Computed values

Within r²SCAN+rVV10, C10H7Sb3 [P-1] is found to have a direction-averaged hole mass mh (harmonic mean) of 0.649 m0.
Within DFT-PBEsol, CuPTe3 [Cmc2_1] (on the lattice of CuAsTe3) is found to have a mean distance to the closest neighbouring atom of 2.652 Å and an avg. NN distance at the P site (6 neighbors) of 2.884 Å.
indium gallium aluminum antimonide (InGaAl3Sb5) [R3m] (-1.5% biaxial strain in the (0001) plane) was studied in DFT-r2SCAN, where its calculated smallest valence-to-conduction band gap at the same k-point equals 0.610 eV.
intermetallic In3Y4Fe2 [P2/m] was studied in MS-B86bl, where its net spin moment equals 0.3 μB/atom.
Zn4SeSTe2 [Aem2] was studied in DFT-HSE06, where its atomic volume equals 25 A^3/atom.
Within DFT-r2SCAN, chromium iron hydride (CrFeH) [Pmma] is found to have a unit-cell edge length a of 4.094 Å, a b of 2.580 Å, a c lattice constant of 4.365 Å, a ρ_calc of 7.840 g/cm3, a mean distance to the closest neighbouring atom of 1.806 Å and a shortest Cr–X distance (X in the first shell) of 1.858 Å.
Ba2TiSnO6 [P4/mmm] (on the lattice of Ba2ZrSnO6) was studied in PET-MAD-S 1.6+D3(BJ) (machine-learned potential), where its modulus of rigidity (Hill average) equals 89.95 GPa, its Young's modulus (Voigt–Reuss–Hill average) equals 215.2 GPa, its elastic stiffness c11 equals 220.9 GPa, its elastic stiffness c12 equals 63.09 GPa, its elastic stiffness c13 equals 69.01 GPa and its elastic stiffness c33 equals 218.4 GPa.
Within DFT-PBEsol, intermetallic FeRh2Ga3 [P4/mmm] is found to have a ρ_calc of 10.21 g/cm3, a mean distance to the closest neighbouring atom of 2.523 Å, a unit-cell edge length a of 2.946 Å, a c lattice constant of 8.822 Å and an avg. NN distance at the Rh site (8 neighbors) of 2.588 Å.